Calculated properties

Crystal  Space group  Case  Theory  Remark  Result
rhombohedral Sr$_4$Pt$_2$Au  R-3m, rhombohedral  -  PET-OMat-S (machine-learned potential)  -  E$_f$ -0.7 eV/atom
In3GaAl2P6  Cm  neutral Al vacancy (site 1 of 2), 36-atom cell, from the pure elements  LDA  doubtful: it includes the strain energy of another functional's geometry  formation energy E$_f$ 4.2 eV
orthorhombic Tl$_2$LiAgBr$_2$Cl$_2$  Pmm2, orthorhombic  -  HSE  -  cell length a 4.316 angstrom; cell parameter along the b axis 5.413 angstrom; lattice parameter c 10.07 angstrom; mass density 5.326 g cm⁻³; average distance from each atom to its closest neighbor 2.743 angstrom; mean nearest-neighbor distance d$_{NN}$(Br) 2.719 angstrom
SrCaSn  -  thin film exposing the (110) face, about 11 Å thick  GGA-PBEsol  -  electron affinity (EA) 2.8 eV
hexagonal Au$_2$SnBi(11-20) surface  P-6m2, hexagonal  4.5 Å film  HISS  doubtful: it includes the strain energy of another functional's geometry  specific surface energy 0.5 J m⁻²
RuRhNi2  I-4m2  (100) surface, 5.4 Å film  r²SCAN+rVV10  -  specific surface energy 3.2 J m⁻²
tetragonal MnRh$_5$Cu$_2$(100) surface  I4/mmm, tetragonal  7.5 Å film  r²SCAN  -  WF 4.8 eV
monoclinic Ta$_3$NbC(110) surface  C2/m, monoclinic  12.5 Å film  r²SCAN+SOC  -  computed energy band gap 0.0 eV